Calculations on gaseous AlH2(NH2) (name: amidodihydridoaluminium) with ωB97X-D3(BJ) yield a Hirshfeld charge on the Al atom of 0.50 e, a Hirshfeld charge on each lone H on the central Al of -0.16 e and a Hirshfeld charge on the amido ligand of -0.18 e. With r2SCAN+rVV10, we obtain for a surface O atom (bonded to 3 Al, and to Zn of the adsorbate; 2.7 Å below the adsorbate-free surface's top heavy atom; one of 2 alike) beside reacted ZnEt2 (split into C2H5Zn (on O) and C2H5 (on Al)) on amorphous Al<sub>2</sub>O<sub>3</sub> surface with OH at an areal density of 7.2 nm⁻² (areal coverage of 0.45 per square nanometer) (remark: one small patch, and a learned potential made the glass; the surface is metastable, as it has a lower form; other products may be lower) a shortest bond length O-Al of 1.77 Å, a longest bond length O-Al of 2.00 Å and a bond length O-Zn (to the adsorbate) of 2.20 Å. Calculations on SiF<sub>3</sub>N(CH<sub>3</sub>)<sub>2</sub>* → N(CH<sub>3</sub>)<sub>2</sub>* + SiF<sub>3</sub>* on Si-terminated tetragonal WSi<sub>2</sub>(112) with RPBE//rev-vdW-DF2 yield an energy of the transition state relative to the gas-phase reactant of 0.97 eV. With scalar-relativistic LDA, we obtain for a two-atom system of uncharged Pd and Cs in free space (classical trajectories on the repulsive branch of the lowest potential curve found, at the stated c.m. energy) (remark: not checked against measurements) a momentum-transfer cross section (at 100 eV) of 5.26 Å², a momentum-transfer cross section (at 300 eV) of 3.51 Å², a momentum-transfer cross section (at 1000 eV) of 2.02 Å² and a momentum-transfer cross section (at 3000 eV) of 1.09 Å². With r2SCAN-D4//PBE0-D3(BJ), we obtain for the gas-phase reaction V(tBu)4 → VH(tBu)3 + Me2C=CH2 (remark: not checked against measurements) a reaction enthalpy at 298 K of 77.4 kJ/mol. With r2SCAN+rVV10, we obtain for free-standing defect-free h-BN monolayer with one W adatom, at 2% biaxial tensile strain (at the top of the penetration barrier) (remark: the top is a crossing of two electronic states) a deformation energy of the sheet of 10.90 eV. Calculations on a Mg atom occupying a Ga lattice site (Mg<sub>Ga</sub>) in ZnInGaO<sub>4</sub> (R3m) with HSE06 yield a distance from the Mg atom to its nearest neighbour, O (charge +1) of 1.89 Å, a displacement of the Mg atom from the lattice site (charge +1) of 0.33 Å, a distance from the Mg atom to its nearest neighbour, O (charge 0) of 1.90 Å, a displacement of the Mg atom from the lattice site (charge 0) of 0.24 Å, a distance from the Mg atom to its nearest neighbour, O (charge -1) of 1.99 Å and a displacement of the Mg atom from the lattice site (charge -1) of 0.01 Å. With PBEsol, we obtain for Al5/W(110) (unreacted on the surface) (remark: the same calculation in r2SCAN+rVV10 missed its lab check) an energy of the heaped or upright form less the flat-lying form of 0.96 eV. Calculations on the gas-phase dissociation Re(NMe2) → Re + NMe2 with r2SCAN-D4//ωB97X-D3(BJ) (remark: not checked against measurements) yield a bond dissociation energy at 0 K of 2.40 eV. With r2SCAN+rVV10, we obtain for polar orthorhombic (Pca21) ZrO2 with Y on 6.25% of the cation sites and compensating vacancies on 1.56% of the O sites (clamped to the polar phase's (111) plane at -1% biaxial strain, in its own lowest orientation, one quasi-random Zr30Y2O63 cell) a volume per cation site of 33.91 Å³ and a mean in-plane stress (positive if tensile) of -3.4 GPa. With ωB97M-V//ωB97X-D3(BJ), we obtain for the gas-phase ion-pair formation e⁻ + TiCp(NH2)2 → Ti(NH2)2⁺ + Cp⁻ + e⁻ (remark: not checked against measurements) a thermochemical threshold energy at 0 K of 8.76 eV. With ωB97M-V//ωB97X-D3(BJ), we obtain for the gas-phase dissociation GaH2(OMe) → GaH2 + OCH3 (remark: not checked against measurements) a bond dissociation energy at 0 K of 3.94 eV. Calculations on Ni substitution for Si at the (101) TB in MnP-type NiSi (substituting on the most compressed Si site, one antisite atom per 1.01 nm²) with r2SCAN (remark: not checked against measurements) yield a segregation energy from a substitutional site in bulk NiSi (negative if bound) of 0.59 eV. Calculations on a Sn atom occupying an In lattice site (Sn<sub>In</sub>) in bixbyite In<sub>2</sub>O<sub>3</sub> (indium site of S<sub>6</sub> point symmetry, charge q = +1, scattering from mobile carriers omitted, [defect] = 1 × 10²⁶ m⁻³) with r2SCAN + T-matrix and Boltzmann transport (remark: this method missed its lab check on dopants that give free carriers; the defect's scattering is probably a little low) yield a lattice thermal conductivity at 300 K (free paths limited by boundaries to 20 nm) of 3.76 W/(m K), a lattice thermal conductivity at 300 K (free paths limited by boundaries to 100 nm) of 6.33 W/(m K) and a lattice thermal conductivity at 300 K (free paths limited by boundaries to 1000 nm) of 10.7 W/(m K). With optB88-vdW//rev-vdW-DF2, we obtain for the CCCCC adsorbate on Ru(0001) (remark: the same calculation in rev-vdW-DF2 missed its lab check) a formation energy (against CH4(g) and H2(g)) of 7.62 eV. With PBEsol, we obtain for Y replacing Si in the Ru(0001) / a-SiO<sub>2</sub> / Ru(0001) stack with 1.1 O atoms per nm² in excess (2.6 Å off the electrode's outermost plane at interface 1, site: 4 O, 10.5×10¹³ per cm²) (remark: one site in one model) a number of Bader electrons that the electrode gains from the defect of -0.24 and a Bader charge of the Y atom of 2.11 e. With r2SCAN ΔSCF on r2SCAN+rVV10 geometries, we obtain for a Si atom (in Cl3Si; bonded to 3 Cl, and to O of the surface) of the adsorbed product of the step O-SiMe3* + SiCl4 → O-SiCl3* + SiMe3Cl (earlier: SiMe3(NMe2) binds at O-H and loses NMe2 as HNMe2) on α-cristobalite SiO2(101) with 4.9 single silanols per nm² (coverage 0.61 per nm²) (remark: not checked against measurements; the product may have lower forms) a core-level Si 2p3/2 binding-energy shift (relative to Si bonded to 4 Cl in gaseous SiCl4) of -0.61 eV, an initial-state part of the Si 2p3/2 shift (relative to Si bonded to 4 Cl in gaseous SiCl4) of -0.13 eV and a final-state (screening) part of the Si 2p3/2 shift (relative to Si bonded to 4 Cl in gaseous SiCl4) of -0.48 eV. With HSE06 ΔSCF on r2SCAN+rVV10 geometries, we obtain for a surface N atom (bonded to 3 Al, and to Si of the adsorbate; 0.2 Å above the adsorbate-free surface's top heavy atom) beside reacted SiMe4 (split into C3H9Si (on Al and N) and CH3 (on Al)) on bare AlN (10-10) substrate (areal coverage of 1.08 per square nanometer) (remark: its lab check passed, but had no case like this; other products may be lower) a core-level N 1s binding energy (from the vacuum level of the adsorbate-free surface, calibrated to one measured line) of 401.96 eV and a core-level N 1s binding-energy shift (relative to the substrate's own line) of 0.84 eV. With r2SCAN+rVV10, we obtain for Mg_Al substitutional defect at the 180° DW on (10-10) in wz-AlN (zigzag IDB*, +4% biaxial strain perpendicular to c, q = -1, 94 Å² of wall per defect) (remark: not checked against measurements; uncorrected for its images' field, which can attract the wall) a binding energy to the wall (positive if they attract) of 0.137 eV and a size of its energy difference between the two domains of 0.000 eV. Calculations on a Si dangling bond (backed by three Si, a centre of the Pb family) near the interface of Si(110)/SiO<sub>2</sub> interface (0.9 Å into the Si from interface 1, total charge 0, reaction: Si• + H2O → Si-OH + H) with HSE06 + transition-state theory with a kT/h prefactor (remark: one path at one site in one model; the bonds that change differ from those named; the released atom ends up bonded, not free; not checked against measurements) yield a log10 of the zero-point-corrected reverse rate per second (at 125 °C) of 2.1 and a log10 of the zero-point-corrected reverse rate per second (at 400 °C) of 6.8. With r2SCAN, we obtain for an O atom (bonded to 2 In and 1 Ga; to 1 In and 2 Ga without the defect; 2.51 Å from the defect) at an O vacancy holding one H (charge +1; as H on metal; the missing O was bonded to 2 In and 2 Ga; nearest metals In at 2.2 Å, Ga at 2.4 Å, Ga at 2.4 Å, In at 2.8 Å and Ga at 3.4 Å) in amorphous In-Ga oxide (In:Ga = 1:1) (remark: such values missed their lab check; a learned potential made the glass) a quadrupole coupling C_Q of ¹⁷O of 4.41 MHz and a field-gradient asymmetry η of 0.25. With r2SCAN+rVV10//rev-vdW-DF2, we obtain for the (CH<sub>3</sub>)<sub>3</sub>CNH<sub>2</sub> adsorbate on Mo(111) (remark: the same calculation in rev-vdW-DF2 missed its lab check on binding energies) a harmonic free energy of adsorption at 10 Pa (200 °C) of -0.25 eV, a harmonic free energy of adsorption at 10 Pa (300 °C) of 0.00 eV and a harmonic free energy of adsorption at 10 Pa (400 °C) of 0.25 eV. Calculations on non-polar orthorhombic (Pbcn) HfO2 with Al on 6.25% of the cation sites, Si on 3.12% of the cation sites and compensating vacancies on 1.56% of the O sites (stress-free, one quasi-random Hf29Al2SiO63 cell) with r2SCAN+rVV10 yield an effective coordination number of O of 2.8 and a mean bond length of O of 2.048 Å. Calculations on the reaction [C2H3O2]* + HfCpCl3 → Cl* + [C2H3O2]Hf(C5H5)Cl2 (HfCpCl3 = trichloro(cyclopentadienyl)hafnium) at a full inhibitor layer of acetic acid (bound by AcOH + NH2* → C2H3O2* + NH3; 4.3 per nm²), less one molecule per cell, on amorphous Si3N4 with 4.3 NH2 and 4.3 NH per nm² (1.16 nm² cell) with HSE06-D3(BJ)//r2SCAN+rVV10 (remark: not checked against measurements; its edge-sharing tetrahedra may be unusually reactive; one patch of a glass that a learned potential made; the slab has a lower form) yield a transition-state energy (relative to the separated reactants) of 0.59 eV, an activation barrier (from the adsorbed state) of 2.12 eV, a reaction energy (from the separated reactants to the adsorbed products) of -0.87 eV and a reaction energy (from the separated reactants to the separated products) of 0.11 eV.